Simulation summary

compound & space group & system & functional & remark & result & measured \\
\hline
hexagonal AgInPCl & P-6m2, No. 187 & P = 6 GPa & WC & - & density of states within about 0.2 eV of the Fermi energy 0.468 states/eV per atom; average Fermi velocity 5.554 10⁵ m/s & - \\
trigonal Co7Ir3 & P3m1, No. 156 & - & GGA-PBE & - & density of states within about 0.2 eV of the Fermi energy 1.180 states/eV per atom; spin polarisation in the vicinity of the Fermi level -13.43 %; largest on-site spin moment 1.755 μ_B & - \\
orthorhombic WTiO4 & Cmmm, No. 65 & - & GGA-PBE & - & density of states within about 0.2 eV of the Fermi energy 0.639 states/eV per atom & - \\
Ni4AuCuSn2 & R-3m & +4.5% biaxial strain in the (0001) plane & GGA-PBEsol & - & density of states within about 0.2 eV of the Fermi energy 0.559 states/eV per atom; E_strain 48.23 meV atom⁻¹; mean in-plane stress σ∥ (positive = tensile) 11.96 GPa & - \\
cubic PdCd3 & Pm-3m, No. 221 & uniaxial strain ε = +3% along [001] & GGA-PBEsol & - & density of states within about 0.2 eV of the Fermi energy 0.305 states/eV per atom; average Fermi velocity 11.71 10⁵ m/s; E_strain 1.653 meV atom⁻¹; uniaxial stress σ (positive in tension) 1.286 GPa & - \\
ZrSnSe4 & - & two-dimensional (2D) nanosheet & GGA-PBE & - & density of states within about 0.2 eV of the Fermi energy 0.194 states/eV per atom & - \\
rhombohedral La2PtSnO6 & R-3, No. 148 & - & GGA-PBE & - & density of states within about 0.2 eV of the Fermi energy 0.433 states/eV per atom & - \\
β-lithium aluminide & Fd-3m, No. 227 & - & GGA-PBE & - & density of states within about 0.2 eV of the Fermi energy 0.173 states/eV per atom; average Fermi velocity 5.640 10⁵ m/s & - \\
orthorhombic ordered BaSi1.5Ge0.5 & Imm2, No. 44 & - & r2SCAN meta-GGA & - & density of states within about 0.2 eV of the Fermi energy 0.303 states/eV per atom & - \\
Cu3Au-type HfRh3 & - & biaxial ε∥ = -2.4%, (001) plane & AM05 & - & density of states within about 0.2 eV of the Fermi energy 0.869 states/eV per atom; average Fermi velocity 4.440 10⁵ m/s; E_strain 20.76 meV atom⁻¹; mean in-plane stress σ∥ (positive = tensile) -9.653 GPa & - \\
orthorhombic Mn2HgSn & Pmmm, No. 47 & - & GGA-PBEsol & not the ground state & density of states within about 0.2 eV of the Fermi energy 0.823 states/eV per atom; average Fermi velocity 3.234 10⁵ m/s; spin polarisation in the vicinity of the Fermi level -45.30 %; largest on-site spin moment 3.438 μ_B & - \\
cubic SbTe & Fm-3m, No. 225 & initially R-3m & DFT-LDA & doubtful & density of states within about 0.2 eV of the Fermi energy 0.640 states/eV per atom & - \\
trigonal Ta2NbMoP4 & P3m1, No. 156 & biaxial ε∥ = +1.5%, (0001) plane & LDA (VWN) & - & density of states within about 0.2 eV of the Fermi energy 0.303 states/eV per atom & - \\
cubic Mo6IrAu & Pm-3, No. 200 & +3% equibiaxial strain in (110), other strain components zero & GGA-PBE & - & density of states within about 0.2 eV of the Fermi energy 1.138 states/eV per atom; E_strain 45.14 meV atom⁻¹; mean in-plane stress σ∥ (positive = tensile) 14.02 GPa & - \\
monoclinic Mo3Fe3AlGe & Pm, No. 6 & biaxial ε∥ = +0.8%, (010) plane & GGA-PBE & - & density of states within about 0.2 eV of the Fermi energy 0.761 states/eV per atom; spin polarisation in the vicinity of the Fermi level -3.82 %; largest on-site spin moment 2.181 μ_B; E_strain 1.438 meV atom⁻¹; mean in-plane stress σ∥ (positive = tensile) 2.417 GPa & - \\
half-Heusler MnPtSb & - & - & optB86b-vdW & - & density of states within about 0.2 eV of the Fermi energy 0.278 states/eV per atom; average Fermi velocity 7.414 10⁵ m/s; spin polarisation in the vicinity of the Fermi level 80.41 %; largest on-site spin moment 3.793 μ_B & ordered moment 4.02 μB (half-Heusler, for Mn, spin moment only, XMCD sum rules) \\